DFT results

crystal, symmetry, case, functional, remark, result
HfMoSn, I4/mmm, on the lattice of HfNbSn, DFT-HSE06, -, DOS near E_F (about ±0.2 eV) 0.494 states/eV per atom
RbLi₅Bi₂, "P3m1, #156", -, PET-OMat-S+D3(BJ) (machine-learned potential), -, min. optical phonon freq. at Γ (imag. as negative) 27.89 cm-1
CsCaP, "P4/nmm, #129", -, r2SCAN+D4, -, effective mass of electrons 0.56 m_0
Hf₃TiC₂N₂, "P6̄m2, #187", -, DFT-PBEsol, -, elastic constant C33 566.0 GPa; elastic constant C44 63.63 GPa; Poisson's ratio (Voigt–Reuss–Hill average) 0.296; v_L (polycrystal) 5.968 km s⁻¹; polycrystalline transverse sound velocity 3.215 km s⁻¹; Debye temperature from elastic wave velocities 475.4 K
VPt₂S₅Se, "P3m1, #156", -, TM, -, DOS near E_F (about ±0.2 eV) 0.224 states/eV per atom; spin polarization near the Fermi level 73.54 %; maximum site-projected spin moment 1.207 μ_B
Pt₃Au₆ZnHg₂, "Cmm2, #35", -1% biaxial strain in the (100) plane, DFT-HSE06, doubtful, E_strained − E_unstrained 1.501 meV atom⁻¹
Li₂SrPbP₂, "P3̄m1, #164", -, DFT-PBEsol, -, G_H 33.29 GPa; VRH Young's modulus 81.71 GPa; elastic constant C11 104.7 GPa; elastic constant C12 20.36 GPa; elastic constant C13 37.65 GPa
Sc₂TiMnAu₈, "I4/mmm, #139", -, v2-sregTM, -, DOS near E_F (about ±0.4 eV) 0.369 states/eV per atom; spin polarization near the Fermi level 5.37 %; maximum site-projected spin moment 4.051 μ_B
Sr₂IrPtN₂, "Pmmm, #47", -, SCAN+rVV10, -, average volume per atom 18 Å3/atom
CsKBr₂, "Fm3̄m, #225", -, DFT-r2SCAN, -, effective mass of electrons 0.34 m_0
Sr₂IrZn, "Cm, #8", -, DFT (LDA), -, calculated E_gap 0.0 eV
Al₂B₂N₂SbAs, "Cm, #8", -, HISS, doubtful, calculated E_gap 0.5 eV
LaYH4, P4/mmm, 1 + 1 superlattice, DFT (LDA), -, Debye temperature from elastic wave velocities 417.6 K
V₂IrC, "R3m, #160", -, RPA@PBEsol, doubtful: it includes the strain energy of another functional's geometry, formation energy -0.5 eV per atom
Ru₂ZnAl₃, "Cmmm, #65", -, DFT-r2SCAN, -, D_calc 7.125 g/cc; avg. NN distance r_NN 2.560 angstrom; lattice parameter a 4.172 angstrom; b 12.66 angstrom; cell length c 3.075 angstrom; average Zn-site bond length (14 nearest neighbors) 2.784 angstrom
NaCl-type ScP, -, -, r2SCAN+rVV10, -, DOS near E_F (about ±0.4 eV) 0.107 states/eV per atom
RbVCl6, R-3, -, DFT-r2SCAN, doubtful, mean electronic dielectric constant ε_∞ 4.706; directionally averaged long-wavelength refractive index 2.169
Ca₂IrPt₃, "R3̄m, #166", -, DFT-r2SCAN, -, DOS near E_F (about ±0.2 eV) 0.377 states/eV per atom
ZrPd₂P₂, "P3̄m1, #164", -, SevenNet-0 (machine-learned potential), -, formation energy -0.9 eV per atom
CuInGe, "F4̄3m, #216", -, PET-OMAD-S (machine-learned potential), -, average volume per atom 20 Å3/atom
In₃P₂Sb, "Cm, #8", -, DFT-HSE06, doubtful: the gap is so narrow that the bands may be inverted, harmonic mean of the directional hole effective masses 0.094 m_0
Al₅N₂P₂Sb, "R3m, #160", -, PET-OMat-S (machine-learned potential), -, min. optical phonon freq. at Γ (imag. as negative) 53.80 cm-1
RbZnP, "P6₃/mmc, #194", -, DFT (LDA), -, Debye temperature from elastic wave velocities 308.3 K
InAl3P4, P-43m, -, r2SCAN+D3(BJ), -, calculated E_gap 2.0 eV
ScInGaN₃, "P3m1, #156", -, WC, -, effective mass of electrons 0.36 m_0
CaCdCu₄O₆, "Pmm2, #25", -, PET-OMAD-S (machine-learned potential), -, min. optical phonon freq. at Γ (imag. as negative) 70.38 cm-1
Sc₂PBi, "P6₃/mmc, #194", +1% biaxial strain in the (11-20) plane, DFT-r2SCAN, -, average volume per atom 23 Å3/atom
K₂NaIrH₆, "Fm3̄m, #225", -0.8% biaxial strain in the (110) plane, DFT-r2SCAN, -, E_strained − E_unstrained 0.388 meV atom⁻¹; mean in-plane stress σ_∥ (positive = tensile) -0.612 GPa
SrCaPt2Ga2, P-3m1, on the lattice of SrYPt2Ga2, DFT-HSE06, -, DOS near E_F (about ±0.2 eV) 0.541 states/eV per atom
CuO, Pca21, on the lattice of SnO, r2SCAN+rVV10, -, calculated E_gap 0.0 eV
CdHgS₂, "R3m, #160", at 3 GPa, DFT-HSE06, -, calculated minimum vertical band gap 1.094 eV
HfNb, Fd-3m, -, r2SCAN+rVV10, -, DOS near E_F (about ±0.2 eV) 1.541 states/eV per atom; average electron speed at the Fermi level 4.320 10⁵ m/s